Calculated properties

Q: What does transition-state theory on ωB97M-V//r2SCAN+rVV10 give for MoO2Cl2 adsorbed on a full inhibitor layer of butanoic acid (bound by nPrCOOH + OH* → C4H7O2* + H2O; 3.4 per nm²) on a-SiO2 with a surface OH coverage of 4.1 per nm² (in-plane cell area 1.45 nm², pressure of the gas 10 Pa) (remark: not checked against measurements; one patch of a glass that a learned potential made; the slab has a lower form; with estimated vibrations)?
A: The log₁₀ of the equilibrium fractional surface coverage of the undissociated molecule at 400 °C, reactions excluded is -7.5.

Q: What does transition-state theory on rev-vdW-DF2//r2SCAN+rVV10 give for methanethiol adsorbed on bare molybdenum(110) (in-plane cell area 1.12 nm², pressure of the gas 10 Pa) (remark: this method missed its lab check on desorption)?
A: The log₁₀ of the equilibrium fractional surface coverage of the undissociated molecule at 250 °C, reactions excluded is 0.0.